DFT results

crystal; symmetry; case; functional; formation energy from the elements [eV per atom]; measured
SrAu2SnS4; I222; -; r2SCAN+rVV10; -0.80; -
BaCuTe2O7; Ama2; -; DFT-r2SCAN; -1.54; -
H4 Hf1 V2; I4_1/a; -; DFT-PBEsol; -0.39; -
ThTc2Si2; I4/mmm; -; DFT-r2SCAN; -0.69; -
Ba2 O6 Ta1 Y1; I4/m; -; r2SCANh; -3.49; -
C1 O5 Ti4; C2/m; -; DFT-r2SCAN; -2.75; -
wurtz-stannite Li2CdGeS4; -; -; r2SCAN+rVV10; -1.00; -
N3 Zr4; C2/m; -; DFT-r2SCAN; -1.71; -
Ti3Mn2Ag; P4/mmm; -; DFT-r2SCAN; -0.08; -
In2GeS; I-42d; -; r2SCAN+rVV10; -0.33; -
La2 Se4 Sr1; I-42d; -; DFT-HSE06; -2.29; -
Ag2 Ge1 Te4 Tl2; P2/c; -; vdW-DF-cx; -0.09; -
La2MoO6; P212121; -; DFT-r2SCAN; -3.14; -
Mg2 Mn1 O6 W1; R3; -; DFT-HSE06; -2.40; -
CoSn; P213; -; DFT-r2SCAN; 0.23; CoSn (P6/mmm): formation enthalpy -7 kcal/mol (298 K)
Ca1 O6 Sr2 Te1; P2_1/c; -; DFT-r2SCAN; -2.62; -
Ir1 Mg3 O6; R3; -; DFT-r2SCAN; -2.07; -
Ca2 H1 Sb1; Cmcm; -; DFT-r2SCAN; -1.05; -
Co3 Cr1 Ga2 V2; Pn-3m; -; DFT-r2SCAN; -0.25; -
Pt2 Se3; R-3m; -; optB86b-vdW; -0.34; -
Al3 Fe4; P1; -; DFT-r2SCAN; -0.18; -
CaTi2SnO6; P21/m; no spin; DFT-r2SCAN; -2.90; -
La5 Sb2 Sn2; Cmce; -; r2SCAN+rVV10; -1.17; -
N2 Pb1 Sc3; P6_3/mmc; -; DFT-PBEsol; -1.58; -
cubic K2Sn2O3; -; -; DFT-r2SCAN; -1.59; -
Ba1 K2 O7 Sb2; I4/mmm; -; DFT-r2SCAN; -1.97; -
Cd2 Mg1 S3; Imm2; -; r2SCAN+rVV10; -1.07; -
Co1 Ge3 Sc1; Cmmm; -; DFT-r2SCAN; -0.38; -
Co1 Mo3 Zr2; P6_3/mmc; -; DFT-r2SCAN; -0.10; -
Al1 Cd1 Sb1 Te1; R3m; -; r2SCAN+rVV10; -0.36; -
C54 TiGe2; Fddd; -; DFT-r2SCAN; -0.39; -
defect chalcopyrite CdGa2S4; I-4; -; r2SCAN+rVV10; -0.84; -